DFT results

| Crystal | Symmetry | Case | Method | Remark | Result | measured |
|---|---|---|---|---|---|---|
| hexagonal calcium fluoride | P-62m, hexagonal | neutral interstitial H atom, 27-atom host supercell, F-rich regime | DFT-PBEsol | - | defect formation energy 2.94 eV | - |
| A15 trichromium silicide | - | Ta substituting for Cr, 1 in every 24 substituted | DFT (LDA) | doubtful: it includes the strain energy of another functional's geometry | substitution energy 0.72 eV | - |
| rhombohedral zirconium diselenide | R-3m, rhombohedral | 2D slab, thickness 1 layer | rVV10 | - | hole mass (harmonic mean over directions) 0.182 m_e | - |
| tetragonal Ti3Cu2Ga | P4/mmm, tetragonal | - | optB86b-vdW | - | density of states within about 0.2 eV of the Fermi level 1.024 states/eV per atom | - |
| trigonal silicon carbide | P3m1, trigonal | Ge substituting for C (site 1 of 5), 1 in every 35 substituted | DFT (r2SCAN) | - | substitution energy 4.61 eV | - |
| cubic MoCu3Te4 | P-43m, cubic | Se substituting for Te, 1 in every 16 substituted | SG4 | - | substitution energy -0.39 eV | - |
| hexagonal Zr3Ti3Sn2Si | P-62m, hexagonal | Mn substituting for Zr, 1 in every 9 substituted | DFT (r2SCAN) | - | lattice constant a 7.286 Å; lattice constant c 3.855 Å; mean distance from the doped site to its 11 nearest neighbours 3.060 Å; change in volume per atom -0.822 % | - |
| tetragonal Au9AgIn2 | P4/mmm, tetragonal | Co substituting for Au (site 2 of 4), 1 in every 18 substituted | DFT (r2SCAN) | - | density of states within about 0.4 eV of the Fermi level 0.310 states/eV per atom; spin polarisation near the Fermi level -5.67 %; net spin moment of the cell 1.938 μB; largest spin moment on one atom 1.960 μB | - |
| monoclinic FeCo11Ni3Cu3 | Cm, monoclinic | near pair | HISS | doubtful: it includes the strain energy of another functional's geometry | interaction energy of the pair (negative for attraction) -1.291 eV | - |
| orthorhombic FrCuO | Cmcm, orthorhombic | F substituting for O, 12.5% F-doped | DFT (r2SCAN) | - | lattice constant a 6.207 Å; lattice constant b 10.65 Å; lattice constant c 4.996 Å; mean distance from the doped site to its 2 nearest neighbours 1.982 Å; change in volume per atom 1.498 % | - |
| tetragonal ScAg8 | I4/mmm, tetragonal | neutral Sc interstitial, supercell of 27 atoms | r2SCAN+SOC | - | density of states within about 0.4 eV of the Fermi level 0.484 states/eV per atom | - |
| (1 0 0) orthorhombic potassium tin tribromide surface | Cmcm, orthorhombic | slab thickness = 8.6 Å | hybrid DFT (HSE06) | - | calculated smallest direct gap 2.886 eV | - |
| (0001) trigonal Co2GaGe2 surface | P-3m1, trigonal | slab thickness = 4.7 Å | DFT (LDA) | - | surface energy 1.24 J/m² | - |
| triclinic YHf2Zr3N6 | P-1, triclinic | neutral N interstitial, 36-atom simulation cell, with respect to the elemental phases | DFT (LDA) | doubtful: it includes the strain energy of another functional's geometry | defect formation energy 1.37 eV | - |
| (10-10) hexagonal Ca3Mg3In2Ga surface | P-62m, hexagonal | slab thickness = 6.9 Å | DFT-PBEsol | - | work function 3.09 eV | - |
| wadsleyite (Mg2SiO4) | Imma | Zn substituting for Si, 1 in 4 | hybrid DFT (HSE06) | - | calculated widest gap near the Fermi level 4.047 eV; calculated gap between filled and empty levels 1.633 eV; net spin moment of the cell 2 μB; largest spin moment on one atom 0.543 μB | undoped Mg2SiO4 (forsterite, Pnma): band gap = 8.8 eV (298 K, approximate value) |
| orthorhombic IrCuZn6 | Pmm2, orthorhombic | Hg substituting for Zn (site 1 of 4), 1 in every 24 substituted | r2SCAN+SOC | - | density of states within about 0.4 eV of the Fermi level 0.287 states/eV per atom | - |
| tetragonal CdSnBi2 | I-42d, tetragonal | neutral missing Sn atom, 32-atom simulation cell, with respect to the elemental phases | DFT-PBEsol | - | defect formation energy 1.15 eV | - |
| FeAl5 | I4/mcm | In substituting for Al (2-fold site), 1 in 40 | DFT-PBEsol | - | density of states within about 0.4 eV of the Fermi level 0.615 states/eV per atom | - |
| (0001) rhombohedral La2Pd6B surface | R-3m, rhombohedral | slab thickness = 10.3 Å | hybrid DFT (HSE06) | doubtful | work function 3.86 eV | - |
| tetragonal LaRh2PtB | P4/mmm, tetragonal | neutral missing B atom, 30-atom simulation cell, with respect to the elemental phases | DFT-PBEsol | - | defect formation energy 0.92 eV | - |
| Sr6AgCu | P-31c | Pt substituting for Ag, 1 in 4 | hybrid DFT (HSE06) | - | density of states within about 0.4 eV of the Fermi level 0.740 states/eV per atom | - |
| orthorhombic W2IrRh5 | Amm2, orthorhombic | - | hybrid DFT (HSE06) | - | energy of formation -0.37 eV per atom | - |
| hexagonal Zr5Pb3Sn | P6_3/mcm, hexagonal | Al substituting for Sn, 1 in every 4 substituted | DFT (r2SCAN) | - | substitution energy -0.01 eV | - |
| D024 TiPt3 | - | Cd substituting for Ti (site 2 of 2), 1 in every 8 substituted | DFT-PBEsol | - | density of states within about 0.4 eV of the Fermi level 0.480 states/eV per atom | - |
| trigonal YNb3Fe8 | P3m1, trigonal | neutral interstitial N atom, supercell of 36 atoms | DFT (r2SCAN) | - | largest shift of a host atom 0.382 Å | - |
| MnPt2Cu6 | C2/m | - | DFT (r2SCAN) | not the ground state | energy of formation -0.20 eV per atom | - |
| orthorhombic RuPd2Ni3GeSi2 | Amm2, orthorhombic | - | DFT-PBEsol | - | volume 12.5 Å³ per atom | - |
| tetragonal TiWRu3Co3 | P4mm, tetragonal | Zr substituting for Ti, 1 in every 4 substituted | DFT (r2SCAN) | - | density of states within about 0.4 eV of the Fermi level 1.048 states/eV per atom | - |
| Ca2Pt2GaSn3 | Cm | (010) surface, 6.6 Å film | DFT-PBEsol | - | surface energy 1.01 J/m² | - |
| tetragonal Hf4InSn | P4/mcc, tetragonal | Zr substituting for Hf, 1 in every 16 substituted | DFT-PBEsol | - | density of states within about 0.4 eV of the Fermi level 0.758 states/eV per atom | - |
| trigonal NaNiO6I | P312, trigonal | - | hybrid DFT (HSE06) | - | volume 12.3 Å³ per atom | - |